Simulation summary

compound, space group, theory, distance to the next valence band [eV]
elemental silicon clathrate IV, -, r2SCAN, 0.00
AcAu3Sc4O12, Im-3, r2SCAN, 0.09
C21H14NOP, P21, r2SCAN+rVV10, 0.07
Li2MgN2H2, Pbcn, r2SCAN, 0.15
Na2AgPS4, Pmn21, r2SCAN, 0.35
C6H10N8O5, P-1, r2SCAN+rVV10, 0.02
SrGa4O7, Pmn21, r2SCAN, 0.00
NaAcCd2O4, I4/mmm, r2SCAN, 0.00
K3OsH7, Fmm2, r2SCAN, 0.00
K3Au3Sb2, R-3m, r2SCAN+rVV10, 0.00
Na2MgGeBr6, R3, r2SCAN+rVV10, 0.63
silver tetrathiotungstate, I-42m, r2SCAN+rVV10, 0.22
RuPS, P21/c, r2SCAN, 0.49
magnesium carbonate, Pnma, r2SCAN, 0.00
LiSr2YTe4, P2/m, r2SCAN+rVV10, 0.00
Na3Sn2TaSe6, C2/m, r2SCAN+rVV10, 1.58
stannous carbonate, Pnma, r2SCAN+rVV10, 0.00
Ca2RuP4, Pbca, r2SCAN, 0.00
niobium dioxide fluoride, Ima2, r2SCAN, 0.01
TlCuHgS2, P2/c, r2SCAN+rVV10, 0.65
C11H10N2, P-1, r2SCAN+rVV10, 0.06
Ba3Dy2O5Cl2, I4/mmm, r2SCAN, 0.00
Zn3Te2Se, Cc, r2SCAN+rVV10, 0.00
TlBeF3, Pnma, r2SCAN, 0.00